Calculated properties

At the DFT-PBEsol level, the (010) surface of monoclinic Sr2PdAg in No. 11 (9.2 Å film) shows a work function of 2.8 eV.
According to r2SCAN+D3(BJ), the (110) surface of AgAlO2 in I-42d (8.7 Å film) has an ionization energy of 6.0 eV.
At the DFT-PBEsol level, Si_Cu^× in tetragonal ZrTiCu2Si4 in No. 99 (32-atom cell) shows a density of states within about 0.4 eV of the Fermi level of 0.265 states/eV per atom.
At the DFT-r2SCAN level, the (100) surface of ScZrSi in P4/nmm (16.0 Å film) shows a mean distance to the nearest neighbour of 2.789 Å, a distance between the film's outermost nuclei of 14.40 Å and a shortest distance between two atoms of 2.716 Å.
At the DFT-PBEsol level, Sn substituting for Ge in stannite Cu2CdGeSe4 in I-42m (1 in 8) shows a substitution energy of -0.1 eV.
At the r2SCAN+rVV10 level, the (001) surface of triclinic CuCo2As2O8 in No. 2 (18.7 Å film) shows a surface energy of 0.7 J/m2.
According to DFT-HSE06, V_Zn^× (next to 1 Pt and 2 Zn) in orthorhombic Y2PtZn3 in No. 25 (24-atom cell, from the pure elements) (remark: doubtful: it includes the strain energy of another functional's geometry) has a defect formation energy of 1.5 eV.
According to DFT-HSE06, In substituting for Al (4-fold site) in Sr2Pt4CuAl3 in P-4m2 (1 in 12) has a density of states within about 0.4 eV of the Fermi level of 0.374 states/eV per atom.